{"formula": "Mg2ZnCdCl8", "sg": "P-1", "xc": "PBE+D3(BJ)", "enthalpy of formation [eV atom⁻¹]": -1.60}
{"formula": "Si2GeC", "sg": "Cm", "xc": "PET-MAD-S 1.6 (machine-learned potential)", "enthalpy of formation [eV atom⁻¹]": 0.29}
{"formula": "PbAl2SnO6", "sg": "R3", "xc": "GGA-PBEsol", "enthalpy of formation [eV atom⁻¹]": -2.14}
{"formula": "ordered BaSi1.5Ge0.5", "sg": "Imm2", "xc": "optB88-vdW", "remark": "doubtful: it includes the strain energy of another functional's geometry", "enthalpy of formation [eV atom⁻¹]": -0.39}